First-principles data

Calculations on a single Rh adatom at a close-packed step of Ni(100) with RPBE (remark: the same calculation in r2SCAN+rVV10 missed its lab check on metal adatoms) yield an adsorption energy at the step foot, relative to the free atom (negative = bound) of -4.617 eV.
Calculations on Hg on Sn's site in rutile SnO2 (space group P42/mnm) (net spin 1 μB at charge -1 and 0 μB at charge -2) with r2SCAN + one-dimensional multiphonon theory with HSE06 coupling (remark: from an extrapolated curve; other routes probably dominate; such values missed their lab check badly, and real capture can be far faster) yield a σp(T = 300 K) for direct multiphonon capture of a hole at a defect of charge -2 of 3.1e-19 cm².